DFT (PBE) gives VO2 [P21/c] a mean V-site bond distance (CN = 7) of 1.999 Å.
DFT (PBEsol) gives ZrVSi2 [P21/m] a mean V-site bond distance (CN = 7) of 2.598 Å.
DFT (PBE) predicts that Si2 Ti1 V1 [P21/m] has a mean V-site bond distance (CN = 7) of 2.555 Å.